Calculated properties

According to r2SCAN, the Ir_Cu-C_i pair in Cu (space group Fm-3m, No. 225) (separated by 1.89 Å, 4 host atoms adjacent to both, 5 Cu around C, 108-site supercell) has a d_min(C-Cu) of 1.90 Å.
At the PBE0-D3(BJ)//ωB97X-D3(BJ) level, the entrance-channel complex of the gas-phase Al(C₂H₅)₃ + PH₃ → Al(C₂H₅)₂(PH₂) + C₂H₆ protolysis (spin singlet) (remark: not checked against measurements) shows a 298 K enthalpy referenced to the isolated reactants of -52.1 kJ mol⁻¹.
According to RPBE//rev-vdW-DF2, Ni(EtCp)2 adsorbed on Al-terminated NiAl(100) (remark: the same calculation in rev-vdW-DF2 missed its lab check) has an E_ad (negative = bound) of -0.67 eV and a formation energy, ΔE_form, using solid Ni, CH₄ gas and H₂ gas as references of 16.33 eV.
At the TASK on r²SCAN+rVV10 geometries level, a shorted capacitor of polar (Pca21) ZrO2 (001) between Ti-ended TiN(111) electrodes (8 cation planes thick, rock-salt TiN strained to fit the film, abrupt single-domain model, polarization counted from cubic fluorite, with 1/2 N added for each outermost cation at its top interface, at the top electrode) (remark: the same calculation in r2SCAN+rVV10 missed its lab check; a band edge is near the Fermi level in r2SCAN+rVV10, so carriers may spill into the film; electrons in the film probably pin an interface's barrier; includes any change in the interface's bonding) shows an n-type SBH difference between polarization states (away from minus toward the electrode) of 0.47 eV.
According to r²SCAN+rVV10, the etch step (*Ge)GeI3 → *GeI + GeI2(g) (GeI2 leaving; once the site has reacted with 2 HI) on Ge(100)-(2×1), with one H on each dimer atom (1.28 nm² cell) (remark: may include the relief of strain in an etched pit) has a Δμ_⊥ per cell (outward positive, post-step minus pre-step surface, any gas product gone) of 0.22 e Å.
According to HSE06-D3//r²SCAN+rVV10, Ti(NMe2)4 adsorbed on hydroxylated rutile SnO2(110), with 4.7 terminal OH and 4.7 bridging OH per nm² (coverage 0.78 per nm², intact) (remark: not checked against measurements; the gap nearly closes, so it's sensitive to the cell and method; depends on the slab's thickness; at best metastable, as a reacted form is lower in r2SCAN+rVV10) has an energy of adsorption, negative when adsorption is favorable of -0.91 eV.
According to rev-vdW-DF2//r²SCAN+rVV10, the etch step (*N)2(*NH)SiF + Cl(g) → (*N)2SiClF + *NH• (Cl• breaking the Si-N back bond (to *NH), from the Si side) on (0001)-oriented β-Si₃N₄ with a mixed surface termination of F (6.0 per nm²) and NH (6.0 per nm²) (cell area 1.50 nm²) (remark: r2SCAN+rVV10 missed its lab check on barriers; a higher saddle may lie on the way; a lower path may exist; any barrier to the etchant's arrival is left out; semilocal DFT tends to lower or remove radicals' barriers; the gas has taken charge in one state, which semilocal DFT tends to put too low; the saddle covers only a later part of the step; the saddle may be that of another motion) has an activation energy from the adsorbed state of 4.21 eV and an overall energy barrier (largest energy rise from any state to any later state) of 4.21 eV.
At the HSE06 on r²SCAN geometries level, an O atom (bonded to 3 In at 2.08 to 2.17 Å) in non-crystalline In-Zn oxide of metal composition In:Zn = 2:1 (pristine, quenched model 7) (remark: such values missed their lab check; a learned potential made the glass) shows an electric quadrupole coupling constant C_Q of the O-17 nucleus of 5.82 MHz.
At the level of a mean-field microkinetic model on optB88-vdW//rev-vdW-DF2 (worse than guessing on published processes), thermal ALD of CuAl2 on Al/Cu-terminated θ-CuAl2(101) from Cu(hfac)2, then Al(CH3)3, then H2 (doses: 10 Pa for 2 s then 100 Pa for 10 s then 100 Pa for 10 s, with 5 s purges, hfac: hexafluoroacetylacetonate) (remark: this model missed its lab check; the precursor already loosens a ligand as it lands; the model has no sink for the precursor's carbon, so any that stays limits growth; saturation is unsure, as dense layers rebuild the surface; the cycles deposit an excess of the co-reactant's metal, with solid Al2O3 favoured; not yet steady) shows a net Al deposition per ALD cycle at 400 °C of 2.8 atoms/nm² and a net Cu deposition per ALD cycle at 400 °C of 0.12 atoms/nm².
According to transition-state theory on r²SCAN+rVV10, the reaction Si-OH + H2S → Si-SH + H2O of one molecule with one Si-OH bond in a-SiO₂ (1 OH per 6 Si, Si₃₆O₇₅H₆ supercell) (at one 1.61 Å bond selected for a low transition-state energy, attacked Si coordinated by 4 O, leaving O by 1 H and 1 Si, Si–O–H angle 119°) (remark: not checked against measurements; the glass is a bond-switching model; may be several orders of magnitude too high; the highest of 2 saddles; no tunnelling or back reaction) has a log₁₀ of the elementary-step rate constant in s⁻¹ once the molecule has reached the bond, at 25 °C of -17.9 and a log10(r/s⁻¹) for the per-bond rate r at 25 °C and an equilibrium gas pressure of 1 bar of -18.0.
According to RPBE on rescaled r²SCAN geometries, the defect pair of titanium and off-center chlorine, each replacing one ruthenium atom, in Ru (space group P6₃/mmc, hexagonal) (supercell of 96 sites, pair distance 2.30 Å, ideal sites 2.65 Å apart, 2 shared host neighbours, Cl with 2 neighbouring Ru) (remark: the same calculation in r2SCAN missed its lab check on indium's pairs in Cu and Ag; may include binding to the vacancy beside Cl) has a binding energy of the complex (positive if association is favoured) of 0.340 eV.
According to r²SCAN+rVV10, a surface W atom (bonded to O and 10 W, and to N of the adsorbate; 1.0 Å below the adsorbate-free surface's top heavy atom; one of 2 alike) beside the adsorbed product of the step Ti(NMe2)4 → Ti(NMe2)3* + NMe2* on W(110), with half a layer of O in threefold hollows (2×1) (coverage 0.88 per nm²) (remark: the product may have lower forms) has a d_W-O of 2.19 Å, a minimum bond distance r_min(W–W) of 2.61 Å, a max. W-W bond distance of 3.35 Å and a r(W_surf–N_ads) of 2.34 Å.
At the HSE06 on r²SCAN geometries level, an O atom (bonded to 2 In and 1 Ga; 2.99 Å from the defect) at an O vacancy holding two H (charge 0; as two H on metals; the missing O was bonded to 2 In and 1 Ga; nearest metals Ga at 1.9 Å, Ga at 2.7 Å, In at 2.9 Å, Ga at 3.2 Å and In at 3.3 Å) in non-crystalline In-Ga oxide of metal composition In:Ga = 1:2 (remark: such values missed their lab check; a learned potential made the glass) shows an electric quadrupole coupling constant C_Q of the O-17 nucleus of 5.69 MHz.
At the r²SCAN-D4/SMD//B3LYP-D4 level, the aqueous cleavage of the Si-O bond of Si(OH)2-O in the ring Si(OH)2O(SiH2O)2 (a cluster model of strained SiO2) by OH⁻ with N(CH3)4⁺ (with 3 extra water molecules treated explicitly, 1 mol L⁻¹ preassembled etchant, via an associative pathway) (remark: this method missed its lab check) shows a ΔG_RC relative to isolated reactants (T = 25 °C) of -27.9 kJ mol⁻¹, a ΔG_TS1 vs. isolated reactants (Si–O bond making plus 2 H transfers, T = 25 °C) of 26.1 kJ mol⁻¹, a Gibbs free energy change for forming the intermediate adduct from the separated reactants at 25 °C of -8.8 kJ mol⁻¹, a G(TS2) − G(separated reactants) for the Si–O bond-breaking step at 25 °C of 10.8 kJ mol⁻¹ and a Gibbs free energy of the product complex relative to the separated reactants at 25 °C of -39.9 kJ mol⁻¹.
According to r2SCAN, an In atom (bonded to 6 O; 3.57 Å from the defect) at an O vacancy (charge 0; the missing O was bonded to 4 In; nearest metals In at 1.6 Å, In at 2.2 Å, In at 2.2 Å, In at 2.6 Å and In at 3.6 Å) in non-crystalline In-Ga oxide of metal composition In:Ga = 2:1 (remark: such values missed their lab check, which had only other elements; a learned potential made the glass) has a C_Q(¹¹⁵In) of -147 MHz and a quadrupolar asymmetry parameter η_Q of 0.85.
At the r²SCAN+rVV10 level, the band of the scissor of NH2 bonded to two Ir (2 modes per cell) at the reacting site after the step N2H4 → NH2* + NH2* (N2H4 dissociates at its N-N bond) on bare Ir(111) (1.0 nm² cell) (remark: not checked against measurements; the product may have lower forms) shows a surface-normal component of the infrared intensity per cell of 59 km/mol.
According to HISS, a silicon dangling bond back-bonded to three O atoms with an Cl atom added, near the interface of SiO₂ on silicon(001) (model 2) (d_int = 2.6 Å (in a-SiO₂, from interface #1)) (remark: one site in one model; the site was built around H, so may be tight; a lower structure may be missing; not checked against measurements) has an E_bind of Cl (isolated-atom reference, positive = stable against loss of the atom), same charge 0 with and without the atom of 4.63 eV, a BE relative to gas-phase atomic Cl (E_F = (E_C + E_V)/2 of Si, positive = favorable binding) of 4.63 eV and a chlorine binding energy referenced to the free atom for a Fermi level at the silicon conduction band edge (positive when bound) of 4.63 eV.
According to ωB97M-V//ωB97X-D3(BJ), the gas-phase ligand metathesis of bis(cyclopentadienyl)dihydridotungsten with BCl₃ giving chlorobis(cyclopentadienyl)hydridotungsten and BHCl₂ (remark: not checked against measurements) has a reaction enthalpy ΔH_r (298 K) of 7.6 kJ mol⁻¹, a reaction Gibbs free energy (T = 100 °C, p = 1 bar) of 3.3 kJ mol⁻¹, a reaction Gibbs free energy (T = 200 °C, p = 1 bar) of 2.4 kJ mol⁻¹, a reaction Gibbs free energy (T = 300 °C, p = 1 bar) of 1.5 kJ mol⁻¹ and a reaction Gibbs free energy (T = 400 °C, p = 1 bar) of 0.7 kJ mol⁻¹.
According to binary-encounter-Bethe (BEB) theory on G0W0 levels//ωB97X-D3(BJ), gaseous MoMe (name: methylmolybdenum) (remark: not checked against measurements) has a σ_max (total electron-impact ionization) of 11.0 Å² and an electron energy at the ionization cross section maximum of 61 eV.
At the r2SCAN level, RuAl (space group Pm-3m, No. 221) (tensile loading in the [210] direction, uniaxial stress state) (remark: past the first instability in r2SCAN) shows a stored elastic energy at 22.5% elongation of 358.2 meV per atom.
At the HISS level, amorphous indium gallium oxide (1:1 In:Ga) with one O replaced by F (on a threefold-coordinated O site with Ga (1.84, 1.85 Å) and In (2.18 Å) neighbors in the pristine host) (remark: a learned potential made the glass; not checked against measurements; one site in one model) shows a Fermi level, counted upwards from the conduction band minimum, at which the ion takes two electrons and parts into a neutral O vacancy and a distant ion (charge +1) of 0.24 eV.
According to HSE06 ΔSCF on r²SCAN+rVV10 geometries, a surface Hf atom (bonded to 7 O, and to S of the adsorbate; 1.5 Å below the adsorbate-free surface's top heavy atom) beside reacted MeSH (split into CH3S (on Hf) and H (on O)) on bare monoclinic HfO2(-111) (coverage 0.76 per nm²) (remark: its lab check passed, but had no case like this; other products may be lower; less sure for a transition metal in a compound) has a hafnium 4f7/2 core-electron binding energy shift (ΔCEBE) from the same level in the substrate of 0.10 eV.
According to r²SCAN+rVV10//rev-vdW-DF2, the surface step AlH₂(N(CH₃)₃)* → AlH(N(CH₃)₃)* + H* on the Al-terminated Ni₂Al₃(10-11) surface (remark: the same calculation in rev-vdW-DF2 missed its lab check) has a barrier height from the adsorbed reactant to the transition state of 0.44 eV.
According to RPBE//r²SCAN+rVV10, the etch step *OH + *OH → *O + H2O(g) (H2O forming from OH and a neighbouring OH; once the site has reacted with 2 HBr) on bare WZ ZnO (10-10) surface (in-plane cell area of 1.34 nm²) (remark: not checked against measurements; a higher saddle may lie on the way; includes a rearrangement after desorption; the initial surface may have a lower form) has an effective barrier (largest energy rise from an earlier to a later state along the pathway, including desorption) of 1.81 eV.